Computed values

Formula & Symmetry & Case & Functional & Remark & Result \\
\hline
monoclinic HfO₂ & - & C(O) center, charge +3, spin 1/2, on the O site with 3 Hf at a mean 2.08 Å, about C1 symmetry, nucleus: O with 1 C at 1.38 Å and 2 Hf at 2.20 Å, 1.38 Å from the atom with the most spin & HSE & - & isotropic hyperfine interaction with the oxygen-17 nucleus -12.1 MHz; anisotropic part b of the ¹⁷O hyperfine interaction (A∥ = a_iso + 2b) -18.9 MHz; eQV_zz/h at the ¹⁷O nucleus -7.38 MHz; asymmetry of the EFG tensor 0.61; net unpaired spin inside the atomic Voronoi polyhedron 0.107 electrons; integrated s spin density inside the atomic PAW sphere 0.002 electrons \\
InGaZnO4 & P2/m & vacancy of Ga next to interstitial H, Ga and Zn ordered in rows, charge -1, spin 1/2, about C1 symmetry, nucleus: O with 2 Ga at 1.89 to 2.18 Å and 2 Zn at 1.98 to 1.99 Å, 2.55 Å from the atom with the most spin & HSE & this charge is never the stable one & isotropic hyperfine interaction with the oxygen-17 nucleus -24.0 MHz; anisotropic part b of the ¹⁷O hyperfine interaction (A∥ = a_iso + 2b) -15.6 MHz; net unpaired spin inside the atomic Voronoi polyhedron 0.088 electrons; integrated s spin density inside the atomic PAW sphere 0.004 electrons; integrated p spin density inside the atomic PAW sphere 0.080 electrons \\